When Ba₂Ga₂O₅ (Ima2, orthorhombic) (in the unit cell of Ba₂In₂O₅) is calculated with DFT (LDA), the CBM effective mass is 0.16 m0.

We ran DFT (r2SCAN) on 2H-WSe₂ (P6₃/mmc, hexagonal) ([112̄0]–[11̄00] shear strain: +2.25%) (remark: doubtful) and found that its CBM effective mass is 0.51 m0.

When SnSeO₅ (C2/c, monoclinic) (P = 1.5 GPa) is calculated with DFT (r2SCAN), the CBM effective mass is 0.45 m0.

We ran DFT (PBEsol) on YLu₂TaO₇ (Cmcm, orthorhombic) (ε_biax = +2.25% in the (001) plane) and found that its CBM effective mass is 1.05 m0.

When BiN₉ (R3̄, rhombohedral) is calculated with r2SCAN+rVV10, the CBM effective mass is 1.77 m0.

When BiGaSeO6 (P312) is calculated with DFT (r2SCAN), the CBM effective mass is 0.77 m0.

When Ca₃Ga₃Si₂SbO₁₄ (P321, trigonal) (ε_biax = +3% in the (0001) plane, all other strains zero) is calculated with DFT (PBEsol), the CBM effective mass is 0.43 m0.

When MgC₂ (P4₂/mnm, tetragonal) is calculated with DFT (PBEsol), the CBM effective mass is 0.42 m0.

We ran DFT (PBEsol) on MgCu₂SiS₄ (I4̄2m, tetragonal) and found that its CBM effective mass is 0.23 m0.

When Ca5MgTe5S (Cm) (+1.5% biaxial strain in the (100) plane) is calculated with hybrid DFT (HSE06) (remark: doubtful), the CBM effective mass is 0.37 m0.

We ran DFT (PBEsol) on CuNb₂O₆ (C2/m, monoclinic) (remark: not the ground state; doubtful: the gap is so narrow that the bands may be inverted) and found that its CBM effective mass is 2.19 m0.

When NaCd₂InS₄ (I4̄2m, tetragonal) is calculated with DFT (PBEsol), the CBM effective mass is 0.18 m0.

We ran DFT (r2SCAN) on Ag2Zn2AlGaSe6 (P1) (-4.5% uniaxial strain along [010], other dimensions held) and found that its CBM effective mass is 0.14 m0.

When NaLiBeGeSe₄ (I4̄, tetragonal) (uniaxially strained by +1% along [001]) is calculated with revTPSS, the CBM effective mass is 0.69 m0.

We ran DFT (r2SCAN) on BiAlCl6 (R-3) and found that its CBM effective mass is 1.01 m0.

We ran DFT (r2SCAN) on y-Y₂Si₂O₇ (ε_biax = -0.5% in the (010) plane) and found that its CBM effective mass is 0.49 m0.